First-principles data

With TASK, we obtain for Sc2ZrPd [P4/mmm] (-1% biaxial strain in the (001) plane) a Fermi velocity averaged over the Fermi surface of 3.275 10⁵ m/s.
Calculations on Cu2LiSbSe4 [I-42m, No. 121] with mBJ yield a theoretical Eg (direct) of 0.232 eV.
Calculations on FeLiNbSn [F-43m, No. 216] with optB86b-vdW yield a volume per atom of 14.4 Å^3/atom.
With DFT (r2SCAN), we obtain for AsCaFePRh [Imm2, No. 44] a density of states N(E) averaged over approximately EF ± 0.2 eV of 0.409 states/eV per atom.
Calculations on PtS [P42/m, No. 84] with hybrid DFT (HSE06) yield a theoretical Eg (direct) of 1.349 eV. Measurements on PtS (P42/mmc) find an optical gap of 0.8 eV (298 K).
Calculations on Cu3Mg5 [Cmmm, No. 65] with BEEF-vdW (remark: doubtful: it includes the strain energy of another functional's geometry) yield a heat of formation of -0.05 eV atom⁻¹.
With WC, we obtain for PtCu6Al [P-6m2] (on the lattice of PtCu6In) (remark: doubtful) a density of states N(E) averaged over approximately EF ± 0.2 eV of 0.350 states/eV per atom.
Calculations on UGe3 [Pm-3m] with AM05+SOC yield a density of states N(E) averaged over approximately EF ± 0.2 eV of 1.232 states/eV per atom and a Fermi velocity averaged over the Fermi surface of 2.406 10⁵ m/s.
With DFT (r2SCAN), we obtain for AlLuO3 [R3m, No. 160] a heat of formation of -3.47 eV atom⁻¹.
With SCAN, we obtain for Hf4S9SeSn [P3m1, No. 156] (remark: doubtful: it includes the strain energy of another functional's geometry) a heat of formation of -1.49 eV atom⁻¹.
Calculations on Br5ClGeRb2 [I4mm, No. 107] with DFT (r2SCAN) (remark: doubtful) yield a mh* (harmonic average over directions) of 1.138 mₑ.
Calculations on Fe3PdSc4 [Cmmm, No. 65] with DFT-PBEsol (remark: doubtful: it relaxed to a cell whose proportions differ from the given one's by over 8%) yield a heat of formation of -0.28 eV atom⁻¹.
Calculations on CdHgMg2Te4 [I-4, No. 82] (+1.5% isotropic strain within the (001) plane) with DFT-PBEsol yield a conduction-band effective mass of 0.10 mₑ.
With DD-r2SCANH, we obtain for BaSr2MgAs2O [I4mm] a theoretical Eg (direct) of 2.019 eV.
With DFT-PBEsol, we obtain for Mo5N3W [P3m1, No. 156] a density of states N(E) averaged over approximately EF ± 0.2 eV of 0.550 states/eV per atom, a VRH shear modulus G of 114.8 GPa, an isotropic Young's modulus in the Voigt–Reuss–Hill (VRH) scheme of 309.5 GPa, a c11 of 478.9 GPa, a c12 of 284.1 GPa and a c13 of 243.7 GPa.
With AM05, we obtain for NbRhCo4 [F-43m] (spins parallel) a theoretical band gap of 0.00 eV.
Calculations on LiBa2AgAs2 [P-6m2] with PET-OMAD-S (machine-learned potential) (remark: without LO-TO splitting) yield a highest optical phonon frequency at Γ of 337 cm^-1.
With hybrid DFT (HSE06), we obtain for Al2Mg3P4 [C2/c, No. 15] (under 6 GPa pressure) a volume per atom of 18.1 Å^3/atom.
Calculations on LiPdV2 [P4/mmm, No. 123] with hybrid DFT (HSE06) yield a volume per atom of 13.0 Å^3/atom.
With HISS, we obtain for Br4HgLi2 [Fmm2, No. 42] a theoretical band gap of 4.27 eV.
With DFT-PBEsol, we obtain for scheelite-type BaMoO4 [I41/a, No. 88] (ε = +3% along [100], all other strain components zero) a theoretical band gap of 3.97 eV. In the lab, unstrained BaMoO4 (scheelite, I41/a) shows an optical gap of 4.47 eV (powder, ball-milled 30 min at 850 rpm, crystallite size 27 nm, UV-Vis absorption).
With DFT (r2SCAN), we obtain for PtNi3Si2 [P-6m2] (at 3 GPa) a density of states N(E) averaged over approximately EF ± 0.2 eV of 0.526 states/eV per atom.
With PET-OMat-S (machine-learned potential), we obtain for Hf2O8RuTi [C2/m, No. 12] a VRH shear modulus G of 91.06 GPa, an isotropic Young's modulus in the Voigt–Reuss–Hill (VRH) scheme of 239.1 GPa, a Poisson's ratio from the Hill-averaged bulk and shear moduli of 0.313, a longitudinal acoustic velocity (polycrystalline average) of 6.705 km/s, a S-wave velocity of the polycrystalline material of 3.498 km/s and a ΘD (elastic) of 512.0 K.
Calculations on B4N2PBi [Cm] with PET-OMat-S (machine-learned potential) yield a volume per atom of 13.7 Å^3/atom.